crystal  symmetry  system  theory  remark  magnetic moment per atom [μB/atom]
D03 trimanganese silicide  -  -  WC  doubtful  0.29
CuV2O6  P-1  -  rev-vdW-DF2+U  -  0.11
Co1 Cu4 In1  F-43m  -  r2SCAN  not the ground state  0.34
Co1 Ni2 Sc3  P4/mmm  -  r2SCAN  -  0.16
F6 Ga1 V1  R-3  lattice fixed to that of NiGaF6  SCAN+rVV10  -  0.25
Co1 Cu7  Fm-3m  -  r2SCAN  not the ground state  0.23
Co3 Hf5  P4/mmm  -  r2SCAN  -  0.36
CuC4N2H4Cl2  C2/m  pressure: 3 GPa  PBEsol+D3(BJ)  -  0.08
Ir1 Mn1 Nb1 Ni1  Pmmm  -  PBEsol  -  0.41
In4 Mn1  Im-3m  -  LDA  -  0.00
C1 Gd3 Sc1  Pm-3m  -  PBEsol+SOC  -  4.57
Fe2 Na1 Se4 Tl1  C2  -  PBEsol  -  0.00